## rhombohedral GeSi2N4 (R3m)
PBE results
lattice constant a: 5.616 Å
lattice constant c: 13.83 Å

## cubic FeGa (Pm-3m)
r2SCAN results
lattice constant a: 2.937 Å
density: 8.230 g/cm³
mean distance to the nearest neighbour: 2.544 Å
shortest distance between two atoms: 2.544 Å

## orthorhombic TaW (Cmmm), molybdenum replacing tungsten (Mo_W), dopant: Mo, 25%
r2SCAN results
lattice constant a: 3.228 Å
lattice constant b: 4.617 Å
lattice constant c: 4.513 Å
mean distance from the doped site to its 8 nearest neighbours: 2.795 Å
change in volume per atom: -0.205 %

## orthorhombic InGaPAs (Pmn21)
PBE results
lattice constant a: 4.140 Å
lattice constant b: 8.269 Å
lattice constant c: 5.847 Å
density: 4.819 g/cm³
mean distance to the nearest neighbour: 2.456 Å
shortest distance between two atoms: 2.383 Å

## rhombohedral LiAl (lithium aluminide) (R-3m), with +2% equibiaxial strain applied parallel to (111)
PBEsol results
lattice constant a: 4.558 Å
lattice constant c: 10.90 Å

## monoclinic Ge2BiSb3Te8 (Pm)
rev-vdW-DF2 results
lattice constant a: 7.457 Å
lattice constant b: 4.295 Å
lattice constant c: 14.04 Å
density: 6.534 g/cm³
mean distance to the nearest neighbour: 2.984 Å
β of the conventional cell: 100.3 °

## orthorhombic Ga5NP3As (Imm2)
r2SCAN results
lattice constant a: 3.766 Å
lattice constant b: 3.766 Å
lattice constant c: 26.27 Å
density: 4.728 g/cm³
mean distance to the nearest neighbour: 2.271 Å
shortest distance between two atoms: 2.104 Å

## trigonal PbGeCSi (P3m1)
PBEsol results
lattice constant a: 3.794 Å
lattice constant c: 6.304 Å
density: 6.761 g/cm³
mean distance to the nearest neighbour: 2.120 Å
shortest distance between two atoms: 1.889 Å